Computed values

LaOSe2V (C2/m, #12), Mn replacing vanadium (12-fold site), 1 in every 6 substituted by PBEsol+DMFT => max. long-lived d moment (PM state) 4.385 Bohr magnetons, maximum instantaneous local moment of a d shell 4.450 Bohr magnetons
F6PdSr (R-3m, #166), O replacing F, 1 in every 24 substituted by PBEsol+DMFT => max. long-lived d moment (PM state) 0.115 Bohr magnetons, maximum instantaneous local moment of a d shell 1.106 Bohr magnetons
Sc2MnS4 (C2/m), Cl substituting for S (4-fold site), 1 in 16 by PBEsol+DMFT => max. long-lived d moment (PM state) 4.759 Bohr magnetons, maximum instantaneous local moment of a d shell 4.785 Bohr magnetons
AlFeRu2 (P4/mmm, #123), Ge replacing Al, 1 in every 8 substituted by PBEsol+DMFT => max. long-lived d moment (PM state) 2.408 Bohr magnetons, maximum instantaneous local moment of a d shell 2.691 Bohr magnetons
Ni2PtRh(1 1 0) surface (P4mm, #99), film thickness 3.8 Å by PBEsol+DMFT => max. long-lived d moment (PM state) 0.509 Bohr magnetons, maximum instantaneous local moment of a d shell 1.321 Bohr magnetons, QP mass enhancement 1.873
LiGaMn2O6 (R3) by PBEsol+DMFT => max. long-lived d moment (PM state) 2.953 Bohr magnetons, maximum instantaneous local moment of a d shell 3.154 Bohr magnetons
GaRh2SiY (P4/nmm, #129) by PBEsol+DMFT => max. long-lived d moment (PM state) 0.031 Bohr magnetons, maximum instantaneous local moment of a d shell 1.175 Bohr magnetons, QP mass enhancement 1.038
B3FeMn(0 0 1) surface (Cmcm, #63), film thickness 5.9 Å by PBEsol+DMFT => max. long-lived d moment (PM state) 2.581 Bohr magnetons, maximum instantaneous local moment of a d shell 2.973 Bohr magnetons
CaCo4La (F-43m, #216) by PBEsol+DMFT => max. long-lived d moment (PM state) 0.649 Bohr magnetons, maximum instantaneous local moment of a d shell 1.543 Bohr magnetons
IrLa2O2P2Ru (P-4m2, #115), neutral vacant P site, calculated in a cell of 32 atoms by PBEsol+DMFT => max. long-lived d moment (PM state) 0.069 Bohr magnetons, maximum instantaneous local moment of a d shell 1.446 Bohr magnetons
zinc metasilicate ilmenite, Ni replacing Zn, 1 in every 8 substituted by PBEsol+DMFT => max. long-lived d moment (PM state) 1.888 Bohr magnetons, maximum instantaneous local moment of a d shell 1.917 Bohr magnetons
IrCo (I41/amd) by PBEsol+DMFT => max. long-lived d moment (PM state) 0.400 Bohr magnetons, maximum instantaneous local moment of a d shell 1.533 Bohr magnetons
A15 Nb3Pt (Pm-3n), Pb substituting for Nb, 16.7% Pb by PBEsol+DMFT => max. long-lived d moment (PM state) 0.173 Bohr magnetons, maximum instantaneous local moment of a d shell 1.765 Bohr magnetons
FeO8RbS2 (P-3, #147) by PBEsol+DMFT (remark: not the ground state) => max. long-lived d moment (PM state) 4.724 Bohr magnetons, maximum instantaneous local moment of a d shell 4.750 Bohr magnetons
Co3Ni6Rh3Zr4 (Fmmm, #69) by PBEsol+DMFT => max. long-lived d moment (PM state) 0.719 Bohr magnetons, maximum instantaneous local moment of a d shell 1.539 Bohr magnetons, QP mass enhancement 1.686
CoMnPtTi (F-43m, #216), Hf replacing Ti, 1 in every 8 substituted by PBEsol+DMFT => max. long-lived d moment (PM state) 3.712 Bohr magnetons, maximum instantaneous local moment of a d shell 3.837 Bohr magnetons
Ag3Co5 (P3m1, #156), Au replacing Ag (site 2 of 3), 16.7% Au substitution by PBEsol+DMFT => max. long-lived d moment (PM state) 1.641 Bohr magnetons, maximum instantaneous local moment of a d shell 1.882 Bohr magnetons
Tl2RuCl2Br4 (C2/m) by PBEsol+DMFT => max. long-lived d moment (PM state) 1.704 Bohr magnetons, maximum instantaneous local moment of a d shell 2.109 Bohr magnetons
D03 Fe3Ga (Fm-3m, #225), Ti replacing Ga, 1 in every 8 substituted by PBEsol+DMFT => max. long-lived d moment (PM state) 2.426 Bohr magnetons, maximum instantaneous local moment of a d shell 2.679 Bohr magnetons
As2Co4Hf (P42/mnm, #136), Sn replacing As, 1 in every 8 substituted by PBEsol+DMFT => max. long-lived d moment (PM state) 0.442 Bohr magnetons, maximum instantaneous local moment of a d shell 1.481 Bohr magnetons
CoMg (Fd-3m, #227), neutral vacant Co site (site 1 of 2), calculated in a cell of 24 atoms by PBEsol+DMFT => max. long-lived d moment (PM state) 0.797 Bohr magnetons, maximum instantaneous local moment of a d shell 1.522 Bohr magnetons
TaTiW2 (Imm2, #44) by PBEsol+DMFT => max. long-lived d moment (PM state) 0.123 Bohr magnetons, maximum instantaneous local moment of a d shell 1.589 Bohr magnetons, QP mass enhancement 1.047
As3Cs2Mo3 (P-6m2, #187), Al replacing As (site 2 of 2), 1 in every 12 substituted by PBEsol+DMFT => max. long-lived d moment (PM state) 0.123 Bohr magnetons, maximum instantaneous local moment of a d shell 1.777 Bohr magnetons
FeSi-type AlPt, Cr replacing Al, 1 in every 16 substituted by PBEsol+DMFT => max. long-lived d moment (PM state) 3.737 Bohr magnetons, maximum instantaneous local moment of a d shell 3.925 Bohr magnetons